Task: estimate the r2SCAN+rVV10 result for a surface O atom (bonded to H and Si, and to Hf of the adsorbate; donating an H bond to O; level with the adsorbate-free surface's top heavy atom) beside the adsorbed product of the step O-H* + HfCl4 → O-HfCl3* + HCl on α-cristobalite SiO2(101) with 4.9 single silanols per nm² (coverage 0.61 per nm²) (remark: the product may have lower forms).
Answer: internuclear distance of the oxygen-hydrogen bond 0.98 Å, internuclear distance of the oxygen-silicon bond 1.67 Å, interatomic distance of the O-Hf bond (substrate to adsorbate) 2.35 Å and H-to-acceptor separation in the H bond donated to oxygen 2.13 Å

Q: What does r2SCAN+rVV10 give for a surface O atom (bonded to H and 2 Al; donating an H bond to O; 2.6 Å below the adsorbate-free surface's top heavy atom) beside intact adsorbed ZrCl4 on amorphous Al2O3 with a surface OH density of 7.2 nm⁻² (θ = 0.90 nm⁻²) (remark: one small patch, and a learned potential made the glass; the surface is metastable, as it has a lower form; a bond of the surface opens)?
A: The internuclear distance of the oxygen-hydrogen bond is 0.99 Å, the internuclear distance of the oxygen-aluminum bond is 1.79 Å and the H-to-acceptor separation in the H bond donated to oxygen is 1.76 Å.

Task: estimate the r2SCAN+rVV10 result for an O atom (bonded to H and C, and to Hf of the surface) of intact adsorbed iPrOH on amorphous HfO2 with a surface OH density of 6.7 nm⁻² (θ = 0.84 nm⁻²) (remark: one small patch, and a learned potential made the glass).
Answer: internuclear distance of the oxygen-hydrogen bond 0.97 Å, internuclear distance of the oxygen-carbon bond 1.45 Å, O–Hf bond length to the surface 2.39 Å and height relative to the topmost heavy atom of the surface before adsorption -1.4 Å

Task: estimate the r2SCAN+rVV10 result for an O atom (bonded to H and C; donating an H bond to O) of intact adsorbed acetylacetone (enol) on bare (0001) β-Si3N4 (θ = 0.67 nm⁻²) (remark: the surface is metastable, as it has a lower form; at best metastable, as a reacted form is lower).
Answer: internuclear distance of the oxygen-hydrogen bond 1.03 Å, internuclear distance of the oxygen-carbon bond 1.28 Å, H-to-acceptor separation in the H bond donated to oxygen 1.50 Å and height relative to the topmost heavy atom of the surface before adsorption 2.1 Å